Relaxed structures from a DFT study of Si on C's site next to interstitial O in SiC (P63mc)

They can include metastable forms and reference structures, such as a clean host or a free molecule. Learned potentials proposed many of the starting structures, and made any amorphous part.

A periodic cell (C79OSi81, charge +2), relaxed in HSE06:
161
Lattice="-6.1457 10.6446 0 7.6821 -2.6612 -10.0564 -12.2914 -5.3223 0" pbc="T T T"
Si 6.122 -0.017 -10.05
Si -1.513 2.643 -10.054
Si -4.606 2.688 -10.055
Si 1.556 2.657 -10.05
Si 0.094 5.29 -10.054
Si 1.538 7.97 -10.053
Si 4.656 -2.717 -10.019
Si 3.031 0.004 -10.023
Si -0.062 0.082 -10.049
Si -0.211 -5.292 -9.944
Si -2.757 5.116 -9.855
Si 1.233 -2.361 -9.797
C -6.158 -5.333 -8.173
C -3.089 -5.331 -8.18
C -7.687 -2.671 -8.182
C -4.616 -2.664 -8.182
C -1.541 -2.651 -8.181
C 4.604 -2.675 -8.159
C -9.213 0.001 -8.179
C -6.147 0.005 -8.183
C -3.075 0.011 -8.18
C -0.007 0.014 -8.159
C 3.061 -0.025 -8.162
C -10.76 2.657 -8.17
C -7.689 2.671 -8.181
C -4.605 2.674 -8.18
C -1.531 2.666 -8.164
C 1.54 2.656 -8.168
C 0.013 5.313 -8.165
C -6.171 5.325 -8.115
C -3.034 5.296 -8.053
C 1.506 -2.612 -8.04
Si -6.152 -3.555 -7.557
Si -3.074 -3.557 -7.572
Si -7.684 -0.889 -7.564
Si -4.611 -0.883 -7.567
Si -6.149 1.788 -7.571
Si -4.62 -6.214 -7.538
Si -0.04 -3.544 -7.48
Si -1.549 -0.876 -7.538
Si 4.611 -0.895 -7.527
Si 1.521 -0.838 -7.452
Si -9.219 1.771 -7.546
Si -3.074 1.779 -7.541
Si -0.001 1.783 -7.525
Si 3.074 1.776 -7.542
Si -7.712 4.425 -7.514
Si -4.617 4.425 -7.516
Si -1.494 4.414 -7.467
Si 1.552 4.433 -7.536
Si -3.069 7.098 -7.507
Si 0.011 7.084 -7.527
C -9.222 -3.552 -5.655
C -6.146 -3.551 -5.672
C -3.036 -3.566 -5.706
C -7.691 -0.885 -5.681
C -4.609 -0.886 -5.683
C -9.22 1.776 -5.655
C -6.148 1.804 -5.697
C -7.686 -6.21 -5.642
C -10.751 -0.888 -5.648
C -1.535 -0.888 -5.649
C 1.536 -0.867 -5.595
C -12.291 1.77 -5.643
C -3.074 1.776 -5.65
C -0.001 1.775 -5.64
C -10.759 4.437 -5.649
C -7.687 4.434 -5.641
C -4.609 4.435 -5.634
C -1.518 4.425 -5.604
C -6.14 7.094 -5.62
C -3.071 7.097 -5.631
Si -7.686 -2.658 -5.068
Si -4.565 -2.689 -5.135
Si -6.159 0.035 -5.13
Si -9.209 -5.312 -5.003
Si -6.145 -5.319 -5.03
Si -10.756 -2.659 -5.026
Si -1.528 -2.666 -5.037
Si -12.28 -0.001 -5.009
Si -9.219 0.003 -5.036
Si -3.077 -0.003 -5.047
Si -0.009 0.008 -5.005
Si -13.822 2.66 -5.016
Si -10.755 2.663 -5.028
Si -7.685 2.664 -5.041
Si -4.613 2.658 -5.038
Si -1.535 2.652 -5.01
Si -9.216 5.322 -5.038
Si -6.147 5.315 -5.015
Si -3.067 5.317 -5.014
Si -4.602 7.987 -5.006
C -4.518 -2.717 -3.292
C -6.178 0.062 -3.274
C -7.672 -2.641 -3.158
C -7.684 2.671 -3.155
C -9.204 5.322 -3.154
C -7.644 7.966 -3.158
C -9.203 -5.303 -3.123
C -10.753 -2.659 -3.144
C -12.293 -0.001 -3.133
C -9.227 0.008 -3.14
C -3.082 -0.015 -3.147
C -0.006 -0.001 -3.127
C -4.615 2.646 -3.135
C -1.543 2.647 -3.131
C -13.823 2.662 -3.137
C -10.757 2.668 -3.143
C -12.288 5.335 -3.137
C -6.134 5.313 -3.135
C -3.072 5.31 -3.132
C -4.591 7.984 -3.131
Si -6.056 -1.755 -2.9
Si -3.02 -1.807 -2.576
Si -4.642 0.862 -2.589
Si -10.757 -4.43 -2.512
Si -7.665 -4.405 -2.511
Si -12.299 -1.777 -2.513
Si -9.227 -1.761 -2.515
Si -13.83 0.885 -2.512
Si -10.769 0.897 -2.514
Si -7.702 0.91 -2.545
Si -1.544 0.878 -2.509
Si -6.149 3.542 -2.522
Si -3.079 3.532 -2.518
Si -15.349 3.558 -2.509
Si -12.292 3.557 -2.514
Si -9.221 3.556 -2.526
Si -10.733 6.206 -2.544
Si -7.666 6.196 -2.519
Si -4.6 6.206 -2.51
Si -6.122 8.866 -2.512
Si -5.268 -1.356 -0.899
C -10.77 -4.429 -0.626
C -12.344 -1.775 -0.625
C -9.328 -1.751 -0.621
C -4.755 0.589 -0.644
C -13.854 0.88 -0.625
C -10.809 0.913 -0.626
C -1.559 0.874 -0.619
C -7.815 1.017 -0.64
C -6.156 3.524 -0.623
C -3.116 3.488 -0.623
C -15.343 3.575 -0.623
C -12.307 3.576 -0.625
C -9.248 3.575 -0.633
C -10.72 6.167 -0.637
C -7.659 6.187 -0.625
C -4.603 6.208 -0.621
C -13.802 6.309 -0.613
C -9.086 8.835 -0.645
C -6.098 8.865 -0.623
O -6.833 -1.309 -0.215
Si -10.829 -2.664 -0.003
Si -12.326 0.001 -0.006
Si -9.305 0.035 -0.005
Si -16.868 2.667 -0.002
Si -13.831 2.666 -0.007
Si -10.78 2.685 -0.005
Si -15.369 5.35 -0.002
Si -3.09 5.306 -0.002

A periodic cell (C79OSi81), relaxed in HSE06:
161
Lattice="-6.1457 10.6446 0 7.6821 -2.6612 -10.0564 -12.2914 -5.3223 0" pbc="T T T"
Si 1.519 -2.66 -10.054
Si 3.065 0.01 -10.055
Si 1.536 2.677 -10.052
Si -3.08 -5.327 -10.049
Si -0.005 -5.331 -10.042
Si -11.114 2.869 -8.359
C -3.062 -5.272 -8.167
C -6.286 -5.137 -8.189
C 1.473 -2.658 -8.173
C -7.728 -2.605 -8.183
C -4.622 -2.648 -8.171
C -1.547 -2.638 -8.173
C 4.457 -2.64 -8.189
C -9.22 0.018 -8.165
C -6.135 0.001 -8.167
C -3.075 -0.003 -8.172
C -0.008 0.015 -8.174
C 3.041 0.017 -8.172
C -7.545 2.635 -8.173
C -1.538 2.634 -8.179
C -4.551 2.664 -8.179
C 1.531 2.687 -8.166
C -0.051 5.246 -8.18
C -6.164 5.312 -8.159
C -3.089 5.322 -8.174
Si -3.162 7.102 -7.55
Si -4.721 -5.837 -7.483
Si -0.037 -3.553 -7.544
Si -3.067 -3.514 -7.547
Si -6.21 -3.447 -7.539
Si -7.681 -0.89 -7.536
Si -4.604 -0.887 -7.543
Si -1.536 -0.875 -7.546
Si 1.513 -0.882 -7.549
Si 4.572 -0.857 -7.542
Si -6.042 1.775 -7.541
Si -3.051 1.761 -7.544
Si 0.004 1.782 -7.546
Si 3.056 1.792 -7.544
Si -7.701 4.41 -7.52
Si -4.616 4.433 -7.541
Si -1.57 4.388 -7.548
Si 1.528 4.455 -7.519
Si -0.314 6.949 -7.476
Si -8.813 1.594 -7.314
O -9.939 2.705 -7.268
C -7.678 -6.211 -5.655
C -9.217 -3.548 -5.653
C -3.075 -3.544 -5.658
C -4.604 -0.892 -5.655
C -1.533 -0.885 -5.656
C 1.533 -0.888 -5.658
C -3.054 1.772 -5.653
C 0.007 1.778 -5.655
C -4.607 4.433 -5.651
C -1.537 4.434 -5.657
C -6.154 7.09 -5.655
C -3.075 7.096 -5.662
C -6.154 -3.537 -5.647
C -10.741 -0.879 -5.631
C -7.663 -0.914 -5.641
C -12.3 1.752 -5.632
C -6.093 1.768 -5.644
C -7.689 4.409 -5.629
C -10.775 4.497 -5.619
C -9.043 1.648 -5.45
Si -10.678 2.645 -5.131
Si -6.158 -5.306 -5.003
Si -10.751 -2.658 -5.035
Si -7.679 -2.673 -5.016
Si -4.611 -2.661 -5.029
Si -1.543 -2.662 -5.044
Si -12.289 -0.01 -5.009
Si -6.132 -0.007 -5.024
Si -3.073 -0.003 -5.041
Si 0.001 0.003 -5.038
Si 3.077 -0.006 -5.046
Si -13.826 2.662 -5.022
Si -4.58 2.662 -5.023
Si -1.527 2.665 -5.038
Si -9.219 5.33 -5.017
Si -6.149 5.316 -5.029
Si -3.072 5.325 -5.034
Si -4.609 7.979 -5.047
Si -9.176 -0.073 -4.933
Si -7.604 2.646 -4.946
C -9.202 -5.332 -3.168
C -10.752 -2.655 -3.155
C -3.088 -0.005 -3.163
C -10.741 2.653 -3.187
C -1.535 2.675 -3.16
C -7.696 7.974 -3.168
C -4.597 7.978 -3.173
C -7.685 -2.67 -3.131
C -4.612 -2.663 -3.143
C -12.29 -0.008 -3.131
C -9.213 -0.038 -3.076
C -6.149 -0.004 -3.14
C -0.001 0 -3.143
C -13.825 2.66 -3.142
C -7.648 2.669 -3.087
C -4.602 2.665 -3.14
C -12.294 5.324 -3.128
C -9.214 5.321 -3.137
C -6.141 5.324 -3.143
C -3.071 5.328 -3.149
Si -10.717 -4.425 -2.566
Si -1.57 0.905 -2.562
Si -6.146 8.831 -2.578
Si -7.677 -4.441 -2.505
Si -12.288 -1.78 -2.512
Si -9.217 -1.796 -2.477
Si -6.148 -1.779 -2.508
Si -3.076 -1.775 -2.524
Si -13.825 0.886 -2.514
Si -10.75 0.888 -2.516
Si -7.678 0.882 -2.493
Si -4.617 0.89 -2.518
Si -15.36 3.546 -2.526
Si -12.273 3.538 -2.531
Si -9.216 3.541 -2.52
Si -6.128 3.56 -2.487
Si -3.073 3.557 -2.52
Si -10.751 6.207 -2.513
Si -7.681 6.205 -2.517
Si -4.607 6.214 -2.52
C -10.687 -4.419 -0.696
C -1.588 0.917 -0.685
C -6.144 8.812 -0.713
C -12.295 -1.779 -0.62
C -9.221 -1.784 -0.599
C -6.153 -1.775 -0.617
C -13.83 0.887 -0.623
C -10.76 0.888 -0.623
C -7.688 0.89 -0.612
C -4.631 0.896 -0.63
C -15.358 3.545 -0.632
C -12.284 3.545 -0.63
C -9.223 3.545 -0.627
C -6.143 3.564 -0.606
C -3.09 3.567 -0.636
C -13.814 6.205 -0.618
C -10.747 6.212 -0.626
C -7.685 6.208 -0.628
C -4.612 6.224 -0.627
C -9.223 8.874 -0.629
Si 0.032 -0.015 -0.367
Si -12.295 0.002 0
Si -9.225 0.001 0
Si -3.105 0.003 -0.017
Si -16.896 2.675 -0.01
Si -13.82 2.66 -0.003
Si -10.755 2.658 -0.002
Si -7.685 2.668 -0.002
Si -1.56 2.694 -0.009
Si -15.337 5.306 0
Si -12.275 5.319 -0.007
Si -9.218 5.316 -0.007
Si -3.085 5.338 -0.008
Si -10.761 7.983 -0.002
Si -7.69 7.98 -0.014

A periodic cell (C79OSi81, charge -2), relaxed in HSE06:
161
Lattice="-6.1457 10.6446 0 7.6821 -2.6612 -10.0564 -12.2914 -5.3223 0" pbc="T T T"
Si -6.204 -0.058 -10.032
Si 0.051 -0.046 -10.026
Si -4.823 2.522 -9.967
Si -1.325 2.526 -9.966
Si -3.067 5.57 -9.917
C -6.143 -5.317 -8.184
C -3.068 -5.322 -8.186
C -7.688 -2.666 -8.179
C -4.606 -2.651 -8.195
C -1.527 -2.656 -8.184
C 1.542 -2.656 -8.16
C 4.608 -2.655 -8.179
C -9.229 -0.008 -8.171
C -3.069 0 -8.169
C 3.072 -0.001 -8.174
C -10.763 2.657 -8.179
C -7.695 2.65 -8.183
C 1.547 2.654 -8.16
C -6.137 5.323 -8.182
C -0.005 5.318 -8.173
C -6.179 -0.015 -8.149
C 0.024 -0.011 -8.136
C -4.654 2.641 -8.096
C -1.493 2.643 -8.093
C -3.069 5.382 -8.058
Si -4.608 -6.211 -7.553
Si -6.142 -3.537 -7.565
Si -3.068 -3.537 -7.57
Si -4.616 -0.874 -7.558
Si 4.606 -0.888 -7.559
Si -7.672 4.424 -7.567
Si 0.002 -3.548 -7.542
Si -7.698 -0.899 -7.527
Si -1.532 -0.885 -7.539
Si 1.544 -0.893 -7.519
Si -9.225 1.768 -7.546
Si -6.18 1.757 -7.499
Si -3.074 1.771 -7.535
Si 0.026 1.758 -7.492
Si 3.08 1.768 -7.535
Si -4.612 4.438 -7.525
Si -1.532 4.437 -7.521
Si 1.531 4.431 -7.537
Si -3.07 7.133 -7.479
Si -0.011 7.095 -7.546
C -7.706 -6.22 -5.693
C -6.146 -3.528 -5.696
C -3.069 -3.528 -5.7
C -4.614 -0.859 -5.684
C -12.307 1.769 -5.668
C -9.215 1.767 -5.67
C -10.755 4.435 -5.674
C -7.657 4.42 -5.699
C -9.215 -3.552 -5.643
C -10.758 -0.889 -5.644
C -7.692 -0.893 -5.642
C -1.537 -0.883 -5.647
C 1.534 -0.89 -5.634
C -6.168 1.77 -5.623
C -3.073 1.779 -5.643
C 0.015 1.768 -5.614
C -4.606 4.438 -5.639
C -1.534 4.436 -5.635
C -6.146 7.097 -5.648
C -3.073 7.121 -5.606
Si -6.181 -5.313 -5.1
Si -4.608 -2.631 -5.079
Si -9.179 5.33 -5.103
Si -10.745 -2.661 -5.011
Si -7.674 -2.664 -5.023
Si -1.542 -2.66 -5.03
Si -12.293 0.005 -5.02
Si -9.219 0.003 -5.021
Si -6.152 -0.001 -5.022
Si -3.079 0.004 -5.032
Si -0.001 -0.006 -5.013
Si 3.073 -0.007 -5.022
Si -10.758 2.642 -5.047
Si -13.818 2.675 -4.996
Si -7.698 2.668 -5.004
Si -4.618 2.66 -5.023
Si -1.534 2.661 -5.021
Si -6.145 5.317 -5.028
Si -3.07 5.33 -5.019
Si -4.613 7.986 -5.004
C -12.428 5.369 -3.3
C -9.08 5.373 -3.302
C -4.608 -2.62 -3.241
C -10.756 2.546 -3.226
C -9.247 -5.327 -3.142
C -10.751 -2.661 -3.132
C -7.685 -2.651 -3.136
C -12.299 -0.018 -3.139
C -9.208 -0.013 -3.139
C -6.149 0.002 -3.141
C -3.078 0.003 -3.147
C -0.01 0 -3.133
C -13.804 2.678 -3.126
C -7.707 2.68 -3.131
C -4.611 2.663 -3.139
C -1.539 2.657 -3.139
C -6.118 5.32 -3.145
C -3.061 5.323 -3.138
C -7.676 8.001 -3.14
C -4.614 7.984 -3.126
Si -10.754 6.137 -2.771
Si -10.767 -4.439 -2.513
Si -7.705 -4.432 -2.54
Si -12.294 -1.777 -2.515
Si -9.207 -1.771 -2.51
Si -6.124 -1.782 -2.527
Si -3.093 -1.783 -2.531
Si -13.817 0.907 -2.515
Si -10.751 0.867 -2.536
Si -7.684 0.911 -2.517
Si -4.615 0.887 -2.519
Si -1.546 0.886 -2.515
Si -15.347 3.54 -2.513
Si -6.166 3.543 -2.516
Si -3.075 3.549 -2.515
Si -12.173 3.627 -2.483
Si -9.333 3.629 -2.485
Si -7.656 6.216 -2.542
Si -4.596 6.204 -2.514
Si -6.149 8.873 -2.505
O -10.753 4.485 -1.953
C -10.79 -4.437 -0.625
C -12.284 -1.769 -0.627
C -9.215 -1.776 -0.622
C -6.168 -1.724 -0.624
C -13.841 0.85 -0.623
C -10.747 0.885 -0.635
C -7.668 0.876 -0.62
C -4.608 0.888 -0.624
C -1.532 0.91 -0.626
C -12.394 3.44 -0.563
C -15.391 3.535 -0.62
C -9.115 3.45 -0.564
C -6.123 3.54 -0.617
C -3.069 3.536 -0.624
C -13.915 6.199 -0.631
Si -10.755 6.237 -0.615
C -7.595 6.202 -0.63
C -4.581 6.202 -0.623
C -9.185 8.933 -0.627
C -6.155 8.868 -0.617
Si -13.817 -2.65 -0.008
Si -10.754 -2.662 -0.011
Si -7.676 -2.67 -0.012
Si -12.282 0.008 -0.018
Si -9.213 0.005 -0.013
Si -6.154 0.015 -0.001
Si -3.057 0.032 -0.008
Si -0.018 -0.002 -0.003
Si -10.751 2.67 -0.004
Si -4.602 2.657 -0.004
Si -15.414 5.311 -0.01
Si -6.099 5.314 0
Si -3.068 5.304 -0.006
Si -7.689 7.973 -0.006
Si -4.622 7.975 -0.002

A periodic cell (C79OSi81, charge +2), relaxed in DD-r2SCAN (15.1% exact exchange):
161
Lattice="-6.1389 10.6329 0 7.6736 -2.6582 -10.0476 -12.2778 -5.3164 0" pbc="T T T"
Si 4.649 -2.716 -10.012
Si 3.027 0.013 -10.011
Si 6.114 -0.017 -10.042
Si -0.062 0.081 -10.04
Si -1.511 2.639 -10.045
Si -4.601 2.685 -10.046
Si 1.554 2.656 -10.041
Si 0.092 5.284 -10.046
Si 1.535 7.962 -10.044
Si -0.211 -5.286 -9.935
Si -2.759 5.11 -9.85
Si 1.232 -2.361 -9.79
C -6.152 -5.327 -8.166
C -3.087 -5.325 -8.172
C -7.679 -2.668 -8.175
C -4.612 -2.661 -8.176
C 4.598 -2.672 -8.154
C -1.54 -2.648 -8.174
C -9.203 0.001 -8.172
C -6.141 0.005 -8.177
C -3.073 0.011 -8.174
C -0.008 0.015 -8.152
C 3.057 -0.023 -8.155
C -10.749 2.654 -8.164
C -7.681 2.668 -8.174
C -4.6 2.671 -8.173
C -1.53 2.663 -8.157
C 1.538 2.653 -8.161
C 0.012 5.307 -8.158
C -6.166 5.32 -8.108
C 1.503 -2.608 -8.035
C -3.031 5.29 -8.049
Si -6.146 -3.551 -7.551
Si -3.072 -3.553 -7.564
Si -7.677 -0.887 -7.557
Si -4.606 -0.882 -7.561
Si -6.142 1.786 -7.564
Si -4.615 -6.207 -7.532
Si -0.04 -3.54 -7.474
Si -1.548 -0.875 -7.532
Si 4.606 -0.894 -7.521
Si -9.21 1.77 -7.539
Si -3.071 1.777 -7.535
Si -0.001 1.782 -7.518
Si 3.07 1.775 -7.535
Si -7.704 4.42 -7.507
Si -4.612 4.42 -7.51
Si -1.494 4.41 -7.462
Si 1.55 4.428 -7.529
Si -3.067 7.09 -7.5
Si 0.01 7.076 -7.521
Si 1.518 -0.837 -7.447
C -3.034 -3.562 -5.7
C -9.212 -3.547 -5.65
C -6.14 -3.547 -5.668
C -7.683 -0.884 -5.677
C -4.604 -0.885 -5.68
C -6.142 1.801 -5.692
C -7.678 -6.204 -5.638
C -10.74 -0.886 -5.643
C -1.534 -0.887 -5.644
C 1.534 -0.866 -5.591
C -12.279 1.768 -5.639
C -9.211 1.774 -5.65
C -3.071 1.773 -5.645
C -0.002 1.773 -5.635
C -10.747 4.432 -5.645
C -7.679 4.428 -5.636
C -4.605 4.43 -5.63
C -1.517 4.42 -5.6
C -6.134 7.086 -5.616
C -3.069 7.089 -5.626
Si -7.679 -2.655 -5.064
Si -4.561 -2.686 -5.129
Si -6.152 0.034 -5.124
Si -9.199 -5.306 -4.999
Si -6.139 -5.313 -5.026
Si -1.527 -2.664 -5.034
Si -12.268 -0.001 -5.005
Si -9.21 0.003 -5.032
Si -3.074 -0.003 -5.044
Si -0.009 0.008 -5.001
Si -1.534 2.65 -5.006
Si -13.808 2.658 -5.012
Si -10.744 2.661 -5.024
Si -7.677 2.661 -5.036
Si -4.608 2.654 -5.034
Si 1.533 2.661 -5.021
Si -9.207 5.316 -5.034
Si -6.14 5.309 -5.011
Si -3.064 5.311 -5.009
Si -4.598 7.978 -5.002
C -4.514 -2.714 -3.289
C -6.172 0.06 -3.272
C -7.664 -2.638 -3.157
C -7.676 2.667 -3.152
C -9.194 5.316 -3.152
C -7.636 7.957 -3.156
C -9.194 -5.297 -3.121
C -10.742 -2.656 -3.141
C -12.28 -0.001 -3.131
C -9.218 0.008 -3.138
C -3.079 -0.016 -3.146
C -0.007 -0.001 -3.125
C -4.611 2.643 -3.133
C -1.542 2.644 -3.129
C -13.808 2.66 -3.135
C -10.746 2.665 -3.141
C -12.274 5.329 -3.135
C -6.128 5.307 -3.133
C -3.07 5.304 -3.13
C -4.586 7.975 -3.129
Si -6.05 -1.754 -2.893
Si -3.016 -1.806 -2.575
Si -4.638 0.86 -2.588
Si -10.745 -4.425 -2.51
Si -7.657 -4.399 -2.51
Si -12.287 -1.775 -2.511
Si -9.218 -1.759 -2.512
Si -13.816 0.884 -2.51
Si -10.758 0.896 -2.512
Si -7.694 0.908 -2.543
Si -1.544 0.877 -2.508
Si -6.143 3.538 -2.52
Si -3.076 3.528 -2.516
Si -15.332 3.555 -2.507
Si -12.279 3.553 -2.512
Si -9.211 3.551 -2.524
Si -10.721 6.199 -2.543
Si -7.658 6.189 -2.518
Si -4.596 6.199 -2.508
Si -6.116 8.856 -2.51
Si -5.273 -1.36 -0.895
C -10.759 -4.424 -0.625
C -12.33 -1.773 -0.625
C -9.318 -1.749 -0.619
C -4.752 0.582 -0.646
C -13.839 0.88 -0.625
C -10.798 0.912 -0.626
C -1.559 0.873 -0.619
C -7.805 1.014 -0.638
C -6.149 3.521 -0.623
C -3.113 3.486 -0.622
C -15.327 3.571 -0.623
C -12.294 3.572 -0.625
C -9.237 3.57 -0.633
C -10.707 6.158 -0.636
C -7.65 6.18 -0.625
C -4.598 6.201 -0.621
C -13.787 6.303 -0.612
C -9.077 8.824 -0.646
C -6.093 8.855 -0.623
O -6.827 -1.309 -0.207
Si -10.817 -2.661 -0.003
Si -12.313 0.001 -0.007
Si -9.296 0.035 -0.004
Si -16.851 2.665 -0.002
Si -13.816 2.664 -0.007
Si -10.768 2.682 -0.005
Si -15.353 5.343 -0.001
Si -3.086 5.302 -0.002

A periodic cell (C79OSi81), relaxed in DD-r2SCAN (15.1% exact exchange):
161
Lattice="-6.1389 10.6329 0 7.6736 -2.6582 -10.0476 -12.2778 -5.3164 0" pbc="T T T"
Si -3.077 -5.321 -10.037
Si -0.004 -5.325 -10.03
Si -4.609 -2.658 -10.044
Si -1.54 -2.659 -10.043
Si 1.518 -2.658 -10.042
Si -6.131 -0.002 -10.046
Si -3.068 -0.004 -10.045
Si -0.002 0.006 -10.046
Si 3.061 0.01 -10.044
Si -7.643 2.641 -10.043
Si 1.534 2.673 -10.04
Si -3.075 5.315 -10.046
Si -11.086 2.855 -8.339
C -3.06 -5.264 -8.158
C -6.278 -5.13 -8.178
C 1.478 -2.655 -8.163
C -7.719 -2.6 -8.171
C -4.615 -2.645 -8.16
C -1.542 -2.636 -8.163
C 4.469 -2.639 -8.178
C -9.211 0.024 -8.154
C -6.125 -0.002 -8.156
C -3.069 -0.004 -8.162
C -0.006 0.013 -8.164
C 3.039 0.017 -8.162
C -7.51 2.627 -8.166
C -1.533 2.631 -8.169
C -4.537 2.66 -8.167
C 1.531 2.683 -8.157
C -0.051 5.238 -8.168
C -3.083 5.316 -8.164
C -6.155 5.306 -8.15
Si -4.718 -5.84 -7.476
Si -3.062 -3.511 -7.538
Si -0.032 -3.55 -7.535
Si -6.202 -3.443 -7.529
Si -7.672 -0.887 -7.526
Si -4.597 -0.888 -7.534
Si -1.532 -0.876 -7.536
Si 1.514 -0.881 -7.539
Si 4.569 -0.856 -7.532
Si -6.024 1.77 -7.532
Si -3.043 1.759 -7.534
Si 0.006 1.779 -7.536
Si 3.054 1.79 -7.534
Si -7.692 4.402 -7.515
Si -4.608 4.427 -7.532
Si -1.567 4.382 -7.538
Si 1.526 4.449 -7.509
Si -0.296 6.938 -7.458
Si -3.149 7.094 -7.542
Si -8.796 1.6 -7.313
O -9.848 2.772 -7.325
C -3.072 -3.541 -5.65
C 1.531 -0.888 -5.65
C -3.072 7.088 -5.654
C -7.67 -6.205 -5.646
C -9.207 -3.545 -5.645
C -6.148 -3.532 -5.638
C -10.731 -0.881 -5.622
C -7.657 -0.91 -5.633
C -4.599 -0.892 -5.648
C -1.532 -0.885 -5.648
C -12.289 1.748 -5.614
C -6.089 1.765 -5.635
C -3.052 1.768 -5.645
C 0.006 1.774 -5.647
C -7.682 4.403 -5.625
C -4.603 4.427 -5.643
C -1.536 4.427 -5.649
C -10.765 4.487 -5.611
C -6.147 7.081 -5.647
C -9.054 1.653 -5.458
Si -10.679 2.644 -5.096
Si -6.152 -5.3 -4.996
Si -10.74 -2.657 -5.025
Si -7.672 -2.668 -5.008
Si -4.605 -2.659 -5.022
Si -1.542 -2.661 -5.036
Si -12.277 -0.014 -4.997
Si -6.125 -0.007 -5.016
Si -3.069 -0.005 -5.034
Si 0.001 0.002 -5.031
Si 3.073 -0.006 -5.037
Si -13.814 2.659 -5.012
Si -4.577 2.657 -5.015
Si -1.527 2.661 -5.03
Si -9.21 5.321 -5.011
Si -6.143 5.308 -5.023
Si -3.07 5.318 -5.027
Si -4.605 7.969 -5.039
Si -9.171 -0.067 -4.929
Si -7.605 2.641 -4.946
C -9.193 -5.326 -3.16
C -3.085 -0.006 -3.159
C -10.73 2.649 -3.17
C -1.535 2.672 -3.156
C -7.687 7.964 -3.162
C -4.593 7.969 -3.167
C -10.74 -2.654 -3.148
C -7.676 -2.666 -3.126
C -4.607 -2.661 -3.138
C -12.277 -0.009 -3.123
C -9.204 -0.037 -3.074
C -6.142 -0.005 -3.134
C -0.002 0 -3.14
C -13.81 2.657 -3.134
C -7.642 2.663 -3.086
C -4.597 2.662 -3.135
C -12.281 5.317 -3.122
C -9.204 5.313 -3.132
C -6.135 5.317 -3.138
C -3.068 5.322 -3.143
Si -10.707 -4.421 -2.556
Si -1.57 0.904 -2.559
Si -6.14 8.822 -2.571
Si -7.668 -4.436 -2.5
Si -12.276 -1.78 -2.506
Si -9.207 -1.793 -2.474
Si -6.141 -1.777 -2.503
Si -3.072 -1.774 -2.519
Si -13.811 0.885 -2.507
Si -10.739 0.883 -2.507
Si -7.67 0.88 -2.488
Si -4.611 0.888 -2.512
Si -15.344 3.542 -2.519
Si -12.263 3.536 -2.52
Si -9.205 3.537 -2.512
Si -6.123 3.554 -2.485
Si -3.07 3.553 -2.515
Si -10.739 6.2 -2.508
Si -7.673 6.197 -2.512
Si -4.603 6.207 -2.516
C -10.679 -4.417 -0.686
C -1.592 0.919 -0.689
C -6.139 8.804 -0.71
C -12.282 -1.777 -0.617
C -9.211 -1.783 -0.597
C -6.145 -1.774 -0.613
C -13.815 0.886 -0.619
C -10.748 0.885 -0.617
C -7.679 0.888 -0.609
C -4.625 0.895 -0.625
C -15.341 3.54 -0.628
C -12.271 3.541 -0.624
C -9.212 3.54 -0.623
C -6.137 3.559 -0.605
C -3.088 3.565 -0.632
C -13.798 6.199 -0.615
C -10.734 6.204 -0.623
C -7.676 6.201 -0.625
C -4.608 6.218 -0.623
C -9.213 8.863 -0.626
Si 0.019 -0.012 -0.359
Si -3.1 0.003 -0.016
Si -16.879 2.674 -0.008
Si -1.561 2.692 -0.006
Si -12.26 5.314 -0.002
Si -9.207 5.31 -0.003
Si -3.082 5.333 -0.004
Si -7.682 7.97 -0.011
